First-principles data

formula & symmetry & functional & remark & magnetic moment per atom [μB/atom] \\
\hline
Ba2LuAuO4 & P4/mmm & DFT-r2SCAN & - & 0.00 \\
LiCu₄Au₃ intermetallic & #123 & DFT-r2SCAN & - & 0.00 \\
calcium gallium nitride Ca₆GaN₅ & #193 & DFT-r2SCAN & - & 0.00 \\
MnCd₇Cu₁₆Si₈S₃₂ & #8 & DFT-HSE06 & the magnetic order is undecided & 0.08 \\
thallium barium oxide Tl₂BaO₂ & #166 & r2SCAN+U+rVV10 & - & 0.00 \\
LaGeBi & #63 & DFT-r2SCAN & - & 0.00 \\
indium gallium zinc oxide & #8 & DFT-r2SCAN & - & 0.00 \\
Ge7MoTe16 & I-4 & r2SCAN+rVV10 & - & 0.00 \\
HfMn4P2 & P42/mnm & DFT-r2SCAN & - & 0.00 \\
LiMgIrGa intermetallic & #216 & DFT-r2SCAN & - & 0.00 \\
lanthanum chromium nitride La₃Cr₂N₆ & #139 & r2SCAN+rVV10 & - & 0.00 \\
CdC6O4N10H8 & C2/c & r2SCAN+rVV10 & - & 0.00 \\
Si₁₆OS₃₁ & #5 & B3LYP & - & 0.00 \\
Sc₅AsTe₅ & #8 & DFT-r2SCAN & - & 0.00 \\
CaZr3O & Cmcm & DFT-r2SCAN & - & 0.00 \\
barium aluminum selenide BaAl₄Se₇ & #7 & DFT-PBEsol & - & 0.00 \\
GaInO₃ II & - & r2SCAN+rVV10 & - & 0.00 \\
Fe₃₁RhPd₃₂ intermetallic & #139 & DFT-r2SCAN & - & 1.73 \\
Al2GeSe & I-42d & HSE06+D3 & - & 0.00 \\
Ti₆MoRh₅ intermetallic & #65 & DFT-r2SCAN & - & 0.00 \\
palladium thallium selenide Pd₅TlSe & #123 & DFT-r2SCAN & - & 0.00 \\
orthorhombic BVO & - & r2SCAN+rVV10 & - & 0.00 \\
NiCu2Zn & P4/mmm & DFT-r2SCAN & - & 0.00 \\
ZnAlON & Pmn21 & DFT-r2SCAN & - & 0.00 \\